YAl3N4 (Cm), Zr on Al's site, an ordered alloy, on the 2a site with 4 N neighbours at a mean 1.95 Å by HSE06 → shortest Zr–N separation, defect charge +1 2.01 Å, displacement of Zr from the lattice site in charge state +1 0.18 Å, shortest Zr–N separation, defect charge 0 2.08 Å, displacement of Zr from the lattice site in charge state 0 0.21 Å